Computed values

crystal & symmetry & case & method & remark & result \\
\hline
Ti(CH3)2Cl2* → Ti(CH3)Cl2* + CH3* step on the Al-terminated (110) facet of γ-TiAl & - & - & harmonic transition-state theory on r²SCAN+rVV10//rev-vdW-DF2 & the same calculation in rev-vdW-DF2 missed its lab check on barriers; the energy of spin polarization is rev-vdW-DF2's; the slab's lower magnetic state isn't used & log10 of the forward rate constant in s⁻¹ (200 °C) 5.7; log10 of the forward rate constant in s⁻¹ (300 °C) 7.1; log10 of the forward rate constant in s⁻¹ (400 °C) 8.1; log10 of the backward rate constant in s⁻¹ (300 °C, per site at unit coverages) 9.9 \\
hydroxylated monoclinic HfO2(-111) surface (2.3 terminal OH/nm², 2.3 bridging OH/nm²) & - & C atom (bonded to 3 H and C; one of 4 alike) of intact adsorbed SiH3(NiPr2), coverage 0.76 per nm² & r²SCAN ΔSCF on r²SCAN+rVV10 geometries & not checked against measurements & core-level C 1s binding-energy shift (relative to C bonded to 3 H and C in gaseous SiH3(NiPr2)) -0.69 eV; initial-state part of the C 1s shift (relative to C bonded to 3 H and C in gaseous SiH3(NiPr2)) 0.18 eV; final-state (screening) part of the C 1s shift (relative to C bonded to 3 H and C in gaseous SiH3(NiPr2)) -0.87 eV \\
cubic Mo3Si & Pm-3n & platinum on the silicon site (PtSi) & RPBE + defect scattering theory & not checked against measurements & residual resistivity in the dilute limit 17.0 μΩ cm per at.% \\
the gas-phase dissociative ionization e⁻ + RuI2(CO)4 → RuI2(CO)3 + CO⁺ + 2 e⁻ & - & - & PBE0-D3(BJ)//ωB97X-D3(BJ) & not checked against measurements & thermochemical threshold energy at 0 K 15.36 eV \\
vitreous Al2O3 & - & one Kr atom, at one cell's lowest site, centred 2.48 Å from the nearest atom of the undisturbed glass, closest contact Kr to O 2.71 Å & rev-vdW-DF2 on r²SCAN+rVV10 geometries & not checked against measurements; a learned potential made the glass & solution energy (from the free gas, negative if bound) 1.35 eV \\
hexagonal SnTa3S6 & P63/mcm & r2SCAN structure & r²SCAN + SOC + Boltzmann transport with a constant mean free path & the same calculation in r2SCAN missed its lab check; so anisotropic that a polycrystal's value can lie far from the mean; numerically unsure, as it hardly conducts in one direction & ordinary weak-field Hall coefficient at 295 K (negative if electron-like) (field along a) 12.2 ×10⁻¹⁰ m³/C; ordinary weak-field Hall coefficient at 295 K (negative if electron-like) (field along c) 16.2 ×10⁻¹⁰ m³/C; ordinary weak-field Hall coefficient at 295 K (negative if electron-like) (averaged over directions) 13.5 ×10⁻¹⁰ m³/C \\
clean Cu(110) surface after uptake of 1.4 O atoms/nm² & - & 0.72 nm² cell & r²SCAN+rVV10 & from a provisional projection & mean ICOHP of the intact back bonds to Cu before the modification (surface Cu bonded to 1 O of the added atoms) -0.89 eV; mean ICOHP of the intact back bonds to Cu after the modification (surface Cu bonded to 1 O of the added atoms) -0.75 eV \\
amorphous 4:1:1 indium-gallium-zinc oxide & - & In atom (bonded to 5 O; 3.53 Å from the defect) at an O vacancy holding one H (charge +1; as H on metal; the missing O was bonded to 2 In and 1 Ga; nearest metals In at 2.0 Å, In at 2.2 Å, Ga at 2.9 Å, In at 3.3 Å and In at 3.9 Å) & DFT-r2SCAN & such values missed their lab check, which had only other elements; a learned potential made the glass; includes a lasting rearrangement of the glass & quadrupole coupling C_Q of ¹¹⁵In 255 MHz; field-gradient asymmetry η 0.71 \\
amorphous Si3N4 with 4.3 NH2 and 4.3 NH per 100 Å² of surface & - & MoO2Cl2 adsorbed on a full inhibitor layer of butyltrihydroxysilane (bound by Si(nBu)(OH)3 + NH2* → SiC4H11O3* + NH3; 3.4 per nm²), 1.16 nm² cell & transition-state theory on r²SCAN+rVV10 & not checked against measurements; one patch of a glass that a learned potential made; the slab has a lower form; with estimated vibrations & log10 of the rate constant of molecular desorption in s⁻¹ (250 °C) 12.3 \\
thermal ALD of RuAl on Al-terminated RuAl(100) from RuH2(PF3)4, then Al(CH3)3 & - & doses: 10 Pa for 2 s then 100 Pa for 10 s, with 5 s purges & a mean-field microkinetic model on optB88-vdW//rev-vdW-DF2 (worse than guessing on published processes) & this model missed its lab check; growth from the precursor alone may be false; no growth of RuAl, with solid RuP2 favoured; that may be false, as this functional puts deposition too far uphill; not yet steady & net Al growth per cycle (200 °C) 0.00 atoms/nm²; net Ru growth per cycle (200 °C) 0.011 atoms/nm² \\
short-circuited Ru(0001)/Hf0.5Zr0.5O2(111)/Ru(0001) capacitor with a polar Pca2_1 film & - & 6 cation planes thick, ordered alloy, hcp Ru strained to fit the film, abrupt single-domain model, polarization counted from cubic fluorite & RPBE on r²SCAN+rVV10 geometries & not checked against measurements & out-of-plane electric field in the film (negative if it opposes the polarization) 1.3 MV/cm \\
parallel bilayer of H-MoTe2 midway between AbA BcB and AbA CaC stacking & - & at -1% biaxial strain, sites lettered from the bottom, anions in capitals & DFT (LDA) & not checked against measurements & energy relative to AbA BcB stacking 24.66 meV per unit cell; interlayer spacing between the facing atomic planes 3.541 Å \\